Calculated properties

Bi₃O₂Se₃ (I4/mmm, #139), carbon in an interstitial position by the study of a defect (r2SCAN+rVV10, against HSE06's band edges) → E_form (mid-gap Fermi level, growth conditions favoring the defect) 2.92 eV, midgap interstitial formation energy E_form relative to the elemental phase 1.53 eV
intermetallic Lu₂RuIr₃ (P6₃/mmc, #194) by DFT (r2SCAN) → formation enthalpy -0.79 eV atom⁻¹
chromium iridium nitride (CrIr₇N₁₆) (P1, #1) by DFT (r2SCAN) → formation enthalpy 0.25 eV atom⁻¹
indium germanate (In₂Ge₂O₇) (Fd3̄m, #227) by a fit to the RPA's screening (on r2SCAN's bands) → inverse screening length 1.47 Å⁻¹
intermetallic Fe₄GaAl₃ (Pmmm, #47) by DFT (r2SCAN) → shear modulus μ 81 GPa, Young's modulus E 204 GPa
cobalt indium oxide (Co₃In₂O₈) (C2/m, #12), (1 0 1) surface plane by DFT (r2SCAN) → surface energy γ 1.40 J/m²
LiCuCl4 (P21/c) by r2SCAN+rVV10 → magnetic moment 0.00 μ_B/atom
intermetallic NbMo₄ (C2/m, #12) by DFT (r2SCAN) → formation enthalpy -0.06 eV atom⁻¹
ZnIn2SnP4 (I-42m), Li on Zn's site by a hydrogen-like model (on r2SCAN's band mass) (remark: a hydrogen-like estimate) → acceptor ionization energy ΔEA from the valence band edge 0.03 eV, ionization energy of the deepest defect level, measured from the nearer band edge 0.03 eV
LaMgPd (P-62m), (11-20) surface by DFT (PBEsol) → surface energy γ 0.98 J/m²
ScSnH (P-6m2) by DFT (r2SCAN) → volume 16.3 Å³ per atom
calcium copper germanide (Ca₂CuGe) (Amm2, #38) by DFT (r2SCAN) → shear modulus μ 26 GPa, Young's modulus E 66 GPa